potassium hexabromoosmate(IV) (Fm-3m), -1% strain applied along the [111] axis
functional: MACE-MPA-0 (machine-learned potential)
energy relative to the unstrained cell: 0.151 meV/atom
uniaxial stress, positive in tension: -0.143 GPa

Ge2Si7C (Imm2), +1.5% shear deformation between [010] and [100]
functional: DFT (PBEsol)
energy relative to the unstrained cell: 0.620 meV/atom
shear stress: 0.722 GPa

Ga2Al3P5 (Cm), -0.75% uniaxial strain along [100]
functional: MACE-MPA-0+D3(BJ) (machine-learned potential)
energy relative to the unstrained cell: 0.489 meV/atom
uniaxial stress, positive in tension: -1.034 GPa

UNi4In (F-43m), +1% uniaxial strain along [110]
functional: SevenNet-0 (machine-learned potential)
energy relative to the unstrained cell: 0.342 meV/atom
uniaxial stress, positive in tension: 0.740 GPa